Within HSE06@PBE, Mo$_2$S$_3$Te (P3m1) (-1.5% biaxial strain in the (0001) plane) is found to have a calculated smallest direct gap of 1.556 eV.